Task: estimate the HSE06 hybrid DFT result for the silicon–tin complex (Si_Hf–Sn_Hf) in monoclinic hafnium oxide (charge -1, spin 1/2, about C1 symmetry, nucleus: O with 1 Si at 1.67 Å and 2 Hf at 2.35 to 2.45 Å, 2.86 Å from the atom with the most spin) (remark: this charge is never the stable one).
Answer: ¹⁷O principal hyperfine coupling constant (smallest in magnitude) -48.3 MHz, ¹⁷O HFC principal value Aii (second largest in magnitude) -48.4 MHz, oxygen-17 hyperfine interaction tensor eigenvalue farthest from zero -61.9 MHz and core contribution to the ¹⁷O Fermi contact term 2.72 MHz